Simulation summary

tantalum(III) nitride (TaN) [P-6m2, hexagonal], vanadium substituting for Ta by optB86b-vdW on r2SCAN geometries (remark: not checked against measurements) → heat of solution of vanadium (references: bulk V and bulk Ta) 0.23 eV
α-aluminium oxide [R-3c, rhombohedral], Ga substituting for Al adjacent to Y substituting for Al, charge -1, spin 1/2, about C1 symmetry, nucleus: Ga with 4 O at 1.88 to 2.23 Å, part of the defect and with the most spin by DD-PBE0 on HSE06 geometries (remark: this charge is never the stable one; the isotropic part lacks core polarization) → isotropic hf interaction constant a of ⁶⁹Ga 7309 MHz, ⁶⁹Ga anisotropic hyperfine parameter b (A∥ = a + 2b) 41.2 MHz